First-principles data

GGA-PBEsol predicts that a lone Mo atom adsorbed on Rh(111) with both in-plane lattice constants expanded by 1.5% has an adatom–Rh bond length (shortest) at the lowest-barrier diffusion transition state of 2.22 angstrom, an adatom height at the transition state of the easiest hop, relative to the clean surface's outermost atom of 1.58 angstrom, a q_Bader at the saddle point of the easiest hop of 0.69 e and a magnitude of the adatom's Hirshfeld magnetic moment (spin only) at the easiest hop's transition state of 0.00 μB.